First-principles data

formula  case  functional  remark  mean O 1s binding energy shift in the initial-state approximation, relative to the same atoms without the defect [eV]
amorphous InGaZnO4 (cooled at 3 K/ps)  11 non-hydroxyl O atoms (those within 4 Å of the defect) at interstitial H (charge +1; as a hydroxyl; nearest metals Ga at 2.5 Å, Ga at 2.5 Å, In at 2.7 Å, In at 2.7 Å and In at 3.0 Å)  DFT (r2SCAN)  not checked against measurements; a learned potential made the glass; without the cell's charged background, about 0.2 eV higher per unit of positive charge  0.09